Computed values

| formula | symmetry | method | result |
|---|---|---|---|
| YSc2Al2N5 | No. 160 | PET-OMAD-S (machine-learned potential) | GH 135.9 GPa; isotropic Young's modulus in the Voigt–Reuss–Hill (VRH) scheme 333.0 GPa; C11 403.5 GPa; C12 117.8 GPa; C13 78.71 GPa; C33 460.6 GPa |
| MgZn4SeTe4 | Imm2 | PET-OMat-S (machine-learned potential) | GH 19.63 GPa; isotropic Young's modulus in the Voigt–Reuss–Hill (VRH) scheme 51.00 GPa |